We ran DFT (LDA) on TiSiO4 (#65) ((001) in-plane biaxial strain of +1.5%) (remark: without LO-TO splitting) and found that its ω_max(Γ) is 838 cm⁻¹. When InGa5N6 (indium gallium nitride) (#8) is calculated with PET-OMAD-S (machine-learned potential), the cell volume per atom is 12.0 Å3/atom. When ScAlO3 (I4/mcm) is calculated with DFT-PBEsol (remark: without LO-TO splitting), the ω_max(Γ) is 907 cm⁻¹. When LiBiS3 (lithium bismuth sulfide) (#167) is calculated with DFT-PBE, the mass density is 4.476 g/cm3, the mean NN distance is 2.456 Å, the a-axis lattice constant is 7.228 Å, the lattice constant c is 15.36 Å and the mean bond length between the S site and its 3 nearest neighbours is 2.621 Å.